Computed values

| Formula | Symmetry | Method | Remark | AgNb3O8–NaNb3O8 mixing energy (C2/c endmembers as reference) [meV per atom] |
|---|---|---|---|---|
| AgNaNb6O16 | C2 | r²SCAN+D3(BJ)-ATM | doubtful: it includes the strain energy of another functional's geometry | 0.869 |